DFT results

Within r2SCAN+rVV10, SrAs [P-62m, no. 189] is found to have a net magnetization of 0.00 μB/atom. Within DFT (PBE), CsAlCr2Se4 [F222, no. 22] is found to have a net magnetization of 0.00 μB/atom.